First-principles data

compound & space group & system & method & remark & surface energy per unit area [J m-2] \\
\hline
CrZr2VN4 & Cm & (511) surface & r2SCAN meta-GGA & - & 1.48 \\
FeB-type manganese monoboride(210) surface & Pnma & - & r2SCAN meta-GGA & - & 2.48 \\
ScTiTaOs$_{4}$Al(001) surface & P4/mmm & - & DFT (PBEsol) & - & 3.28 \\
ZnGaSnSb3 & Imm2 & (011) surface & r2SCAN+rVV10 & - & 0.66 \\
Ba$_{2}$As$_{7}$I(111) surface & P2$_{1}$3 & - & r2SCAN meta-GGA & may be polar & 0.32 \\
Mg$_{4}$Se$_{3}$S(111) surface & P-43m & - & r2SCAN+rVV10 & - & 0.76 \\
HfTa$_{2}$C$_{2}$(001) surface & Immm & - & r2SCAN meta-GGA & - & 2.96 \\
Zn$_{2}$ScSbO$_{6}$(10-14) surface & R3 & - & r2SCAN meta-GGA & - & 1.42 \\
Ta2Co3Ga & P63/mmc & (10-12) surface & r2SCAN meta-GGA & - & 2.66 \\
Y2AgSiAs & R3m & (01-12) surface & r2SCAN meta-GGA & - & 1.12 \\
Ag$_{5}$Au$_{2}$In$_{5}$(SO$_{4}$)$_{12}$(10-1) surface & P-1 & - & r2SCAN meta-GGA & - & 0.35 \\
Cu$_{2}$Nb$_{7}$TcO$_{20}$F(001) surface & Cm & - & r2SCAN meta-GGA & may be polar & 1.02 \\
BeGe$_{2}$B$_{2}$O$_{8}$(100) surface & I4$_{1}$/acd & - & r2SCAN meta-GGA & - & 1.15 \\
Ti$_{3}$Ni$_{20}$B$_{6}$(111) surface & Fm-3m & no spin & r2SCAN meta-GGA & - & 2.44 \\
Ti4NiBi2 & I4/mcm & (110) surface & r2SCAN meta-GGA & - & 0.81 \\
TiWRe$_{2}$(110) surface & Fm-3m & - & DFT (PBEsol) & - & 3.48 \\
InV$_{2}$O$_{5}$(110) surface & Cmcm & - & r2SCAN meta-GGA & - & 1.03 \\
Pt$_{2}$Zn(10-1) surface & P2/m & - & r2SCAN meta-GGA & - & 1.53 \\
Pd$_{5}$AgAu$_{3}$In(110) surface & C2/m & - & r2SCAN meta-GGA & - & 1.24 \\
KLiSc2Te4 & Cmcm & (131) surface & r2SCAN+rVV10 & - & 0.48 \\
YPd$_{2}$Si(201) surface & Pnma & - & r2SCAN meta-GGA & - & 1.45 \\
Ge2(CN2)3 & R-3c & (10-14) surface & r2SCAN meta-GGA & - & 0.16 \\
Sr2P7Br & P213 & (110) surface & r2SCAN meta-GGA & - & 0.30 \\
RbLiSe & P4/nmm & (001) surface & r2SCAN+rVV10 & - & 0.22 \\
TiW2B4 & Pmma & (110) surface & r2SCAN meta-GGA & - & 2.74 \\
Cs$_{2}$TaVN$_{4}$(331) surface & F-43m & - & r2SCAN meta-GGA & may be polar & 1.33 \\
RbNb3Mo2O14 & P-3m1 & (0001) surface & r2SCAN meta-GGA & may be polar & 0.49 \\
Heusler Ru$_{2}$TiAl(111) surface & - & - & r2SCAN meta-GGA & - & 2.88 \\
Zr$_{4}$Mn$_{3}$Fe$_{3}$Si$_{2}$(11-23) surface & P-6m2 & - & r2SCAN meta-GGA & - & 2.19 \\
MgNiIn(110) surface & F-43m & no spin & r2SCAN meta-GGA & - & 1.01 \\
Pd$_{8}$BrF$_{15}$(2-1-16) surface & R3 & - & r2SCAN meta-GGA & perhaps lowered by a distortion & 0.61 \\
PrB$_{2}$C$_{2}$(101) surface & P4/mbm & - & r2SCAN meta-GGA & - & 1.76 \\